Calculated properties

freestanding ZrO₂ membrane with (100) faces and 2 cation layers, derived from the antipolar orthorhombic Pbca polymorph, Miller indices referred to a 10.1 × 5.3 × 5.1 Å cell, clean surface; r2SCAN+rVV10 (remark: not checked against measurements); mean QTAIM charge of the cations in cation plane 1 from the surface (top and bottom averaged) 2.57 e
isolated slab with 5 metal-atom layers built from bulk P21/c HfO₂ in the (1̄11) orientation, substitutional NH on O sites, 4 per side per 44 Å² cell; r2SCAN+rVV10 (remark: not checked against measurements); mean QTAIM charge of the cations in cation plane 1 from the surface (top and bottom averaged) 2.54 e; mean QTAIM charge of the cations in cation plane 2 from the surface (top and bottom averaged) 2.65 e; mean QTAIM charge of the cations in cation plane 3 from the surface (top and bottom averaged) 2.65 e
freestanding Hf₀.₅Zr₀.₅O₂ membrane with (100) faces and 6 cation layers, derived from the antipolar orthorhombic Pbca polymorph, indexing basis (a, b, c) = (10.0, 5.2, 5.1) Å, interleaved Hf and Zr planes, ε_∥ = +3% (biaxial), both faces bare; r2SCAN+rVV10 (remark: not checked against measurements); mean QTAIM charge of the cations in cation plane 1 from the surface (top and bottom averaged) 2.57 e; mean QTAIM charge of the cations in cation plane 2 from the surface (top and bottom averaged) 2.66 e; mean QTAIM charge of the cations in cation plane 3 from the surface (top and bottom averaged) 2.67 e